DFT results

| formula | case | method | remark | shortest hydrogen bond (O-H···N, from the surface's H to the acceptor) [Å] | largest change in Zr-N bond length on adsorption [Å] | largest change in C-N bond length on adsorption [Å] |
|---|---|---|---|---|---|---|
| Zr(NMe2)4 adsorbed on β-Si3N4(0001) with 6.0 OH and 6.0 NH per nm² | 0.67 intact molecules per nm² | r2SCAN+rVV10 | the surface is metastable, as it has a lower form; at best metastable, as a reacted form is lower in r2SCAN+rVV10 | 1.72 | -0.036 | 0.019 |